Simulation summary

| Crystal | System | Method | Remark | TS energy relative to separated reactants [eV] | Activation energy from the adsorbed state [eV] |
|---|---|---|---|---|---|
| amorphous SiO₂ surface with an OH density of 4.1 nm⁻² | reaction [C2H2N3]* + Mo(CO)6 → [C2H2N3]Mo(CO)5* + CO at a full inhibitor layer of 1,2,4-triazole (bound by triazole + OH* → C2H2N3* + H2O; 3.4 per nm²), less one molecule per cell,, 1.45 nm² cell | optB88-vdW//r2SCAN+rVV10 | not checked against measurements; from a constrained structure, not a true saddle; one patch of a glass that a learned potential made; the slab has a lower form | 0.56 | 1.41 |